Calculations on AgBr₄Cu₂ [I-4] with PET-OMat-S (machine-learned potential) yield an elastic stiffness c44 of 9.27 GPa, a Poisson's ratio (Voigt–Reuss–Hill average) of 0.320, a speed of sound (longitudinal, polycrystalline) of 2.151 km s⁻¹, a speed of sound (shear waves, polycrystal) of 1.107 km s⁻¹ and a θ_D from the mean sound velocity of 121.6 K.
Calculations on Ca3CdO4 [Cmmm] with LDA yield an average ε_∞ of 4.288 and a static refractive index n(0) averaged over directions of 2.071.